Calculations on a (100) film of BaCoSi2 (about 10 Å thick (on the ordered crystal's own axes)) with AM05 yield a density of states within about 0.2 eV of the Fermi level of 0.788 states/eV per atom. Calculations on the (100) face of Ba2CuN2 in #139 (8.0 Å thick film) with GGA-PBEsol yield a density of states within about 0.2 eV of the Fermi level of 0.749 states/eV per atom. Calculations on the (110) face of Fe2Pd3Au in #123 (7.7 Å thick film) with r²SCAN yield a density of states within about 0.2 eV of the Fermi level of 0.648 states/eV per atom and a largest spin moment on one atom of 3.438 μB. With HSE, we obtain for the (10-10) face of Ti5Ta in #189 (13.0 Å thick film) a density of states within about 0.2 eV of the Fermi level of 0.815 states/eV per atom. With r²SCAN, we obtain for Zr5AgIn4 in #123 a density of states within about 0.2 eV of the Fermi level of 0.598 states/eV per atom. With HSE, we obtain for the (100) face of BaRuZnP in #129 (4.0 Å thick film) a density of states within about 0.2 eV of the Fermi level of 0.752 states/eV per atom. Calculations on Y3Rh2Sn in P4/mmm with r²SCAN yield a density of states within about 0.2 eV of the Fermi level of 0.460 states/eV per atom. With r²SCAN+rVV10, we obtain for the (10-10) face of Fe2Co3Ga in #164 (10.3 Å thick film) a density of states within about 0.2 eV of the Fermi level of 0.359 states/eV per atom, a spin polarisation near the Fermi level of 2.72 % and a largest spin moment on one atom of 3.199 μB. With GGA-PBEsol, we obtain for the (101) surface of FeSi2 in P4/mmm (4.8 Å film) a density of states within about 0.2 eV of the Fermi level of 0.471 states/eV per atom. With GGA-PBEsol, we obtain for the (110) face of Ir2AuZn3 in #123 (8.7 Å thick film) a density of states within about 0.2 eV of the Fermi level of 0.578 states/eV per atom. Calculations on the (100) face of SrMgZnGe2 in #119 (6.6 Å thick film) with AM05 (remark: doubtful) yield a density of states within about 0.2 eV of the Fermi level of 0.435 states/eV per atom. Calculations on the (10-11) face of BaMg2Ag2Ga2 in #166 (11.6 Å thick film) with LDA (remark: doubtful) yield a density of states within about 0.2 eV of the Fermi level of 0.468 states/eV per atom. With r²SCAN, we obtain for Mg3Rh2NiIn3 in #189 (remark: doubtful: the k-mesh, or the interpolation on it, may be too coarse) a density of states within about 0.2 eV of the Fermi level of 0.379 states/eV per atom. Calculations on the (10-11) surface of Ca4Pt2Pd in R-3m (8.3 Å film) with LDA yield a density of states within about 0.2 eV of the Fermi level of 0.485 states/eV per atom. Calculations on the (110) face of TiNi4 in #87 (7.9 Å thick film) with LDA yield a density of states within about 0.2 eV of the Fermi level of 1.034 states/eV per atom. With HSE, we obtain for Sc4HfPd5 in #123 a density of states within about 0.2 eV of the Fermi level of 0.525 states/eV per atom.